When Zr2Mn3Ga (space group R-3m) is calculated with r2SCAN, the G-modulus is 76 GPa and the Young's modulus is 179 GPa.
We ran r2SCAN on the (0001) facet of ScTiO3 (space group R-3) and found that its VBM depth below vacuum is 3.19 eV.
We ran r2SCAN+U on Lu2MnO4 (space group Cccm) and found that its crystal density is 8.06 g cm⁻³.
We ran r2SCAN on CaZrSe3 (space group P2_1/m) and found that its enthalpy of formation is -1.83 eV per atom.
When MnZr3N5 (space group P21/c) is calculated with r2SCAN, the crystal density is 6.25 g cm⁻³, the energy relative to the most stable decomposition products is 97 meV/atom, the cohesive energy (E_coh) is 6.35 eV per atom and the N(EF) is 0.04 per eV per atom.
When Ca2NiCoN2 (space group P4_2/mnm) (double counting: fixed, bands: r2scan, kelvin: 600) is calculated with r2SCAN+DMFT at 600 K with a fixed double counting, the spectral weight on magnetic ions normalised to the total at the poorer edge of the DMFT energy gap, assigned 0 if there is no gap or a broad band sets it is 0.00 %.
We ran r2SCAN+U on Mn2WO6 (space group P321) and found that its enthalpy of formation is -2.06 eV per atom.
When Na2CuCoSe2 (space group Pmma) (double counting: fixed, bands: r2scan, kelvin: 600) is calculated with r2SCAN+DMFT at 600 K with a fixed double counting, the spectral weight on magnetic ions normalised to the total at the poorer edge of the DMFT energy gap, assigned 0 if there is no gap or a broad band sets it is 46 %.
We ran r2SCAN+U on MnVO3 (space group P-1) and found that its net magnetization is 0.00 T and its min(E_non-FM) − EFM is -4 meV per magnetic atom.
When BaHg3Fe2Os2O12 (space group Pn-3) is calculated with r2SCAN+rVV10, the enthalpy of formation is -1.29 eV per atom.
When Ga2V5S8 (space group P1) is calculated with r2SCAN, the largest atomic magnetic moment is 1.91 μ_B, the net magnetization is 0.00 T, the absolute value of the spin polarization at EF is 0.00 % and the min(E_non-FM) − EFM is -68 meV per magnetic atom.
We ran r2SCAN on Sr9Mo7O24 (space group R-3) and found that its crystal density is 5.84 g cm⁻³, its energy relative to the most stable decomposition products is 37 meV/atom, its cohesive energy (E_coh) is 5.75 eV per atom and its N(EF) is 0.11 per eV per atom.
When VCo3Be2 (space group Cmcm) is calculated with r2SCAN, the V/N is 9.6 Å³/atom.
When LiAg2F6 (space group C2/c) is calculated with r2SCAN, the enthalpy of formation is -1.66 eV per atom.
We ran r2SCAN on Ca2RuIn (space group C2/m) and found that its enthalpy of formation is -0.19 eV per atom.
We ran r2SCAN on GeSi2O2 (space group P2221) (no spin) and found that its V/N is 16.7 Å³/atom.